Calculations on In2AsSb [P-4m2] with PET-OMAD-S (machine-learned potential) yield a V/N of 31 A^3/atom.

With HSE, we obtain for Cs4Au2SbP [Amm2] a theoretical energy band gap of 1.6 eV.

With r²SCAN, we obtain for HfSrN₂ [#129] a theoretical density of 7.349 g/cm^3, an avg. NN distance rNN of 2.166 Å, a lattice parameter a of 4.020 Å, a length of lattice vector c of 8.226 Å and a Hf-site bond length averaged over the 5 nearest neighbours of 2.117 Å.

With r2SCAN+rVV10, we obtain for Pt₂WSSe₅ [#156] a heat of formation of -0.4 eV atom⁻¹.

With LMBJ, we obtain for InCdPTe [#160] a reciprocal of the direction-averaged inverse hole effective mass of 0.251 m₀.

Calculations on PtTa [#129] with r²SCAN yield a theoretical density of 18.69 g/cm^3, an avg. NN distance rNN of 2.691 Å, a lattice parameter a of 3.345 Å, a length of lattice vector c of 5.970 Å and a minimum distance from Pt to any other atom of 2.691 Å.

With HSE, we obtain for Al₂In₂PAs₃ [#160] (same cell size and shape as In₂Al₂PSb₃) a theoretical lowest direct bandgap of 0.239 eV.

Calculations on Rh₃P₃ICl₅ [#157] with MACE-MPA-0+D3(BJ) (machine-learned potential) yield an arithmetic mean of the Voigt and Reuss shear moduli of 9.66 GPa, a polycrystalline Young's modulus (Hill) of 26.58 GPa, an ω_max(Γ) of the simulation cell of 460.5 cm⁻¹, a mixing energy relative to RhPCl₂ and RhPI₂ in the P3m1 structure of 22.93 meV atom⁻¹ and a Poisson's ratio νH in the Hill approximation of 0.376.

With GGA-PBEsol, we obtain for dimanganese phosphide [#129] (remark: not the ground state) a theoretical density of 6.863 g/cm^3, an avg. NN distance rNN of 2.267 Å, a lattice parameter a of 3.380 Å, a length of lattice vector c of 5.964 Å and a P-site bond length averaged over the 9 nearest neighbours of 2.367 Å. As measured, Mn2P (phase not stated) has a density of 6.32 g/cm³ (hexagonal).

With GGA-PBEsol, we obtain for Zn₂Cd₃STe₄ [#8] (-2.4% isotropic strain within the (010) plane) a V/N of 29 A^3/atom.

With r2SCAN+D3(BJ)-ATM+SOC, we obtain for NaLuTe2 [R-3m] a theoretical energy band gap of 1.2 eV.

Calculations on In₂SrSe₄ [#97] with GGA-PBEsol (remark: without LO-TO splitting) yield a maximum zone-center phonon frequency (no LO-TO splitting) of 239 cm⁻¹.